First-principles data

Task: estimate the r²SCAN ΔSCF on r²SCAN+rVV10 geometries result for a surface Co atom (bonded to 9 Co, and to S of the adsorbate; 0.1 Å above the adsorbate-free surface's top heavy atom; one of 2 alike) beside the adsorbed product of the step EtSH → SEt* + H* (EtSH dissociates at a bond to H) on bare Co(0001) (coverage 1.19 per nm²) (remark: its lab check passed, but had no case like this; the product may have lower forms; about the mean of a spin-split line).
Answer: cobalt 2p3/2 core-electron binding energy shift (ΔCEBE) from the same level in the substrate -0.11 eV, initial-state part of BE(Co 2p3/2) − BE(substrate Co 2p3/2) -0.17 eV and final-state component of the Co 2p3/2 CLS (referenced to the substrate line) 0.06 eV